First-principles data

r2SCAN with a full core hole predicts that an O atom (neighbours Ga at 1.88 Å (which has 4 O), Ga at 1.90 Å (4 O), Ga at 1.94 Å (4 O)) in amorphous Ga-Zn oxide (Ga:Zn = 2:1) (defect-free, quenched sample 6, 1 eV broadening, energy scale calibrated to ZnO's measured peak) (remark: such values missed their lab check; a learned potential made the glass) has an E_onset (O K-edge, σ = 0.25 Mb) of 533.24 eV, an intensity-weighted mean energy of the O K-edge absorption (528–548 eV) of 538.44 eV, an energy position of peak 1 of 2 in the O K-edge X-ray absorption near-edge structure of 535.2 eV and an O K-edge XAS peak position (peak 2 of 2) of 537.5 eV.
RPBE//rev-vdW-DF2 predicts that Pt(CH3)3Cp adsorbed on Si-terminated PtSi(011) (axes b < a < c) precovered with 3.8 CH3 per nm² (1.58 nm² cell) (remark: the same calculation in rev-vdW-DF2 missed its lab check on clean surfaces; it binds differently on the clean surface) has a ΔE_ads relative to the clean surface (positive = weaker adsorption) of 0.14 eV.
HSE06 hybrid DFT gives O on the N site (O_{N}) in orthorhombic Si2N2O (disilicon dinitride oxide) [Cmc21] (net spin 0 μB at charge -1 and 1 μB at charge -2, in a metastable form at charge -1) (remark: one charge is never the lowest (negative U)) a double acceptor level (-1/-2) above E_v of 5.92 eV and a double acceptor level (-1/-2) below E_c of 0.67 eV.
RPBE//rev-vdW-DF2 predicts that the surface step MoO2Br2* + SiCl3* → MoO2Br* + SiBrCl3* at MoSi2(110) in its tetragonal phase with mixed Mo/Si termination (remark: this method puts whole depositions too far uphill) has a reaction energy relative to isolated adsorbed species, without coadsorbate interactions of 0.43 eV.
PBEsol (partly with r2SCAN force constants) + T-matrix gives a vacancy on Si's site in 4H-SiC [P63mc] (4H polytype, hexagonal (h) Si site, charge +2) (remark: not checked against measurements; the defect's scattering is probably a little low; a charged defect's resonance can depend on the cell's size; the change in the bonds probably reaches beyond the atoms calculated; from a small supercell, whose images affect the defect strongly; a lower structure may have been missed; this charge state may not be the stable one; sensitive to a small gap between the defect's levels) a lowest resonance frequency in phonon scattering from the phase shifts, including broad resonances of 7.4 THz.
HSE06 on r2SCAN geometries gives an O atom (bonded to 4 In; 3.00 Å from the defect) at interstitial H (charge -1; as H on metal; nearest metals Ga at 1.8 Å, In at 2.1 Å, In at 2.4 Å, In at 3.3 Å and Ga at 3.5 Å) in amorphous ternary oxide containing indium and gallium in a mole ratio of 1 to 2 (remark: such values missed their lab check; a learned potential made the glass; usually not the lowest form at this charge; includes a lasting rearrangement of the glass) a ¹⁷O QCC (C_Q) of 4.55 MHz.
TASK on r2SCAN geometries predicts that 3C-SiC (F-43m) at a substitutional Tl doping level of 7.6×10²⁰/cm³ (1.56% of Si sites) (periodic array of neutral dopants, at the undoped r2SCAN lattice, no spin-orbit coupling) (remark: not checked against measurements; its carriers are neither clearly free nor bound; the valence band edge is ill-defined) has a ΔE on doping, lowest split VBM level (majority spin) of -0.196 eV, a majority-spin spectral weight of the lowest VBM sublevel of 49 %, an energy of the second-lowest majority-spin VBM-derived level relative to the undoped VBM of 0.199 eV and a majority-spin spectral weight of the second-lowest level of the split valence band edge of 47 %.
r2SCAN+rVV10 gives 5-atom niobium cluster on the (111) surface of rhodium (unreacted with the surface) (remark: this method missed its lab check; the program warned about an electronic state; the slab's magnetism may be an artefact) a flat-lying to heaped or upright conversion energy of 1.29 eV.
HSE06 hybrid DFT predicts that the vacancy-Si pair (V_{Ge}–Si_{Ge}) in Ge (germanium) (net spin 2 μB at charge -2 and 1 μB at charge -3) (remark: the spin is unsure; the pair isn't bound at some charges; depends on the cell's size; such barriers missed their lab check, and real ones can be far lower) has a Marcus-theory energy barrier to electron capture, initial charge -2 of 0.10 eV.
RPBE gives Cl diffusion along the Σ13 (320)[001] symmetric tilt grain boundary in fcc Cu (remark: the same calculation in r2SCAN missed its lab check) a [001] diffusion activation energy, migration plus any defect formation of 0.98 eV and a [2-30] diffusion activation energy, migration plus any defect formation of 1.32 eV.
HISS predicts that a Si dangling bond (Si_3≡Si•) with added F near the HfSiO4/Si(001) interface (0.7 Å into the Si from interface 1, the upper (001) face of Si against HfSiO4) (remark: one site in one model; the site was built around H, so may be tight; a lower structure may be missing; not checked against measurements) has a passivation reaction energy referenced to molecular F2 (E_F at Si mid-gap, negative = exothermic) of -4.94 eV and a passivation reaction energy ΔE_r (products minus reactants, HF source, 1/2 H2 by-product, E_F at mid-gap of Si) of -1.90 eV.
r2SCAN meta-GGA predicts that Sn-doped monoclinic ZrO2 (P21/c) with 6.25% of cation sites substituted (clamped to the polar phase's (001) plane at +2% biaxial strain, in its own lowest orientation, one quasi-random Zr30Sn2O64 cell) (remark: not checked against measurements) has a shortest pseudocubic lattice parameter of 5.160 angstrom, an intermediate-length cell edge in the pseudocubic setting of 5.169 angstrom and a longest pseudocubic lattice parameter of 5.403 angstrom.
r2SCAN on r2SCAN+rVV10 geometries gives intact adsorbed ZrCl4 on hydroxylated anatase TiO2(001), with 4.7 terminal OH per nm² (coverage 0.78 per nm²) (remark: the real surface's full reconstruction is left out) an adsorbate-induced vacuum level shift relative to the adsorbate-free surface of 0.43 eV.
PBE0-D3(BJ) on r2SCAN+rVV10 geometries predicts that the reaction Ge-Se + HF → Ge-F + H-Se of one molecule with one Ge-Se bond in GeSe2 (amorphous) (at one 2.37 Å bond picked as typical, with the attacked Ge bonded to 4 Se, and the leaving Se to 2 Ge at an angle of 98° to the bond) (remark: a learned potential made the glass; the highest of 2 saddles) has a calculated gamma-point energy gap of the simulation cell at the TS geometry of 2.24 eV.
r2SCAN+rVV10 gives the reaction Si2Cl6 → SiCl3* + SiCl3* (dissociative adsorption; SiCl3 = trichlorosilyl) on bare Si(100)-p(2×2) with asymmetric dimers (1.18 nm² cell) an outward dipole of the supercell after the reaction and removal of any gaseous by-product, minus that of the pre-reaction surface of -0.12 e Å.
r2SCAN meta-GGA gives an O atom (bonded to 1 In and 3 Zn; 2.98 Å from the defect) at an O vacancy (charge +2; the missing O was bonded to 4 In; nearest metals In at 2.3 Å, In at 2.5 Å, In at 2.7 Å, In at 2.8 Å and Zn at 3.1 Å) in amorphous ternary oxide containing indium and zinc in a mole ratio of 1 to 1 (remark: not checked against measurements; a learned potential made the glass; includes a lasting rearrangement of the glass; without the cell's charged background, about 0.2 eV higher per unit of positive charge; with the core hole its sign may differ) an initial-state contribution to the O 1s binding energy shift from the average over O atoms in the defect-free film of 0.33 eV and an initial-state contribution to the O 1s binding energy shift, referenced to the same atom with no defect present of 0.27 eV.